Crystal & Symmetry & Functional & Calculated band gap [eV] \\
\hline
PbAu8In7Se16 & P1 & HSEsol & 1.22 \\